First-principles data

We ran rev-vdW-DF2 on the reaction TiI4* + Si* → TiI3* + SiI* on Si/Ti-terminated C54-TiSi2(131) (axes a < b < c) (remark: close to its periodic image, so may depend on the cell's size) and found that its breaking Ti-I bond distance at the TS is 3.98 Å, its I···Si distance in the TS geometry (bond making) is 2.64 Å, its ν_imag of the transition state (magnitude, slab frozen) is 18 1/cm, its net adsorbate charge at the transition state from Bader analysis is -0.49 e and its zero-point vibrational energy correction to the forward reaction barrier is 0.00 eV.